Computed values

Al<sub>3</sub>Ni (Pnma, No. 62), 0.2 at.% excess Al by r²SCAN + transition-state theory with r²SCAN vibrations (remark: this method missed its lab check on diffusion in compounds; leaves out a mechanism that could be faster; a lower path may exist) → diffusion activation energy Q of Ni along [100] for net transport, not tracer diffusion, at 300 °C 2.70 eV, log10 D_Ni (cm²/s) at 100 °C, ∥ a, net transport, not tracer -38.5, log10 D_Ni (cm²/s) at 300 °C, ∥ a, net transport, not tracer -25.7, log10 D_Ni (cm²/s) at 400 °C, ∥ a, net transport, not tracer -22.2, pre-exponential factor of the net-transport (not tracer) diffusion coefficient of Ni along a 0.01 cm²/s, V<sub>a</sub> of D_Ni parallel to the a-axis (net-transport diffusivity, not tracer) 0.51 atomic volumes
gaseous Ni(vtms)(CO)2, name: dicarbonyl(vinyltrimethylsilane)nickel by ωB97M-V//ωB97X-D3(BJ) → cation relaxation energy (E<sub>relaxed</sub> − E<sub>neutral</sub> geometry) -0.57 eV, anion relaxation energy (E<sub>relaxed</sub> − E<sub>neutral</sub> geometry) -0.18 eV
gas-phase ion-pair formation e⁻ + RuMeCl2 → RuCl2⁻ + CH3⁺ + e⁻ by CCSD(T)//ωB97X-D3(BJ) (remark: not checked against measurements) → thermochemical threshold at 0 K 9.07 eV
amorphous In-Ga-Zn oxide (In:Ga:Zn = 2:1:1), Zn atom (bonded to 5 O; to 4 O without the defect; 3.00 Å from the defect) at an O vacancy holding one H (charge -1; as H on metal; the missing O was bonded to 3 In and 1 Zn; nearest metals Ga at 1.6 Å, In at 1.7 Å, In at 2.4 Å, Zn at 3.0 Å and In at 3.6 Å) by r2SCAN (remark: such values missed their lab check; a learned potential made the glass; metals trap two of the electrons, and in HSE06 such forms are almost never as stable as charge +1) → C_Q(⁶⁷Zn) -10.0 MHz, asymmetry η<sub>Q</sub> of the quadrupole coupling tensor 0.78